First-principles data

InB5N4P2 (No. 187); rSCAN; density of states within about 0.4 eV of the Fermi level 0.131 states/eV per atom